Computed values

With DFT (r2SCAN), we obtain for AlB3N4 (P-4m2) (+2.4% (001) biaxial strain) an E_strained − E_unstrained of 16.05 meV per atom and a ⟨σ_∥⟩ (tension positive) of 15.42 GPa.
With MS-PBEl, we obtain for ordered TiGe0.25Si1.75 (P4mm) a V/N of 14.5 A^3/atom.
Calculations on K2TeI6 (Fm-3m) with PET-MAD-S 1.6 (machine-learned potential) yield a compression modulus of 11 GPa.
Calculations on Ga3GdO6 (R3) with DFT (PBEsol) yield a crystallographic density D_x of 7.156 g/cm3, a nearest-neighbor distance averaged over all atoms of 1.970 Å, an a of 5.213 Å, a c-axis length of 13.68 Å, a mean separation ⟨d⟩ between gallium and its 6 closest neighbors of 2.013 Å and a mean separation ⟨d⟩ between gadolinium and its 6 closest neighbors of 2.327 Å.
With PET-OMAD-S (machine-learned potential), we obtain for Ca2AsI (R-3m) a G_H of 19.51 GPa, a Young's modulus E in the Hill approximation of 48.04 GPa, an elastic tensor component C11 of 64.89 GPa, an elastic tensor component C12 of 17.84 GPa, an elastic tensor component C13 of 15.40 GPa and an elastic tensor component C33 of 45.40 GPa.
With r2SCAN0, we obtain for HfNb2WO10 (P4mm) a computed minimum direct energy gap of 4.294 eV.
With SevenNet-l3i5 (machine-learned potential), we obtain for Pt4Ta (I4/m) an E_form of -0.64 eV per atom.
Calculations on Sr4GeTeI2 (P2/m) with AM05 yield a V/N of 38.1 A^3/atom.